First-principles data

HSE06 ΔSCF on r2SCAN+rVV10 geometries predicts that a C atom (in a molecule with no bond to the surface; bonded to 3 H and Al; one of 3 alike) of intact adsorbed Al2Me6 on hydroxylated α-Al2O3(0001) (15.3 bridging OH/nm²) (coverage 0.73 × 10¹⁴ cm⁻²) (remark: its lab check passed, but had no case like this; partly dissociated, with a bond stretched by over 18%) has an EB(C 1s) (adsorbate-free surface E_vac = 0, calibrated to one experimental line) of 287.42 eV. r2SCAN ΔSCF on r2SCAN+rVV10 geometries predicts that a C atom (bonded to 2 F, and to 2 Cu of the surface) of intact adsorbed CF2 on bare Cu(111) (coverage 1.14 per nm²) (remark: its lab check passed, but had no case like this) has a C 1s core-level binding energy (CLBE, Fermi-level reference, aligned to one measured peak) of 286.33 eV. r2SCAN ΔSCF on r2SCAN+rVV10 geometries gives a C atom (in C9H24N3Ti; bonded to 3 H and N; one of 3 alike) of the adsorbed product of the step O-H* + Ti(NEtMe)4 → O-Ti(NEtMe)3* + HNEtMe on hydroxylated (001) surface of anatase TiO2 with 4.7 terminal OH groups per nm² (coverage 0.78 × 10¹⁴ cm⁻²) (remark: its lab check passed, but had no case like this; the real surface's full reconstruction is left out; the product may have lower forms) an EB(C 1s) (adsorbate-free surface E_vac = 0, calibrated to one experimental line) of 290.43 eV. r2SCAN ΔSCF on r2SCAN+rVV10 geometries predicts that a C atom (bonded to 2 H, N and C; one of 2 alike) of intact adsorbed HNEt2 on a-HfO2 (6.7 OH/nm²) (coverage 0.84 × 10¹⁴ cm⁻²) (remark: its lab check passed, but had no case like this; one small patch, and a learned potential made the glass) has an EB(C 1s) (adsorbate-free surface E_vac = 0, calibrated to one experimental line) of 290.36 eV.